1. Sc4Se3Te3 (No. 10): PBE+D3(BJ) volume 25.8 Å³ per atom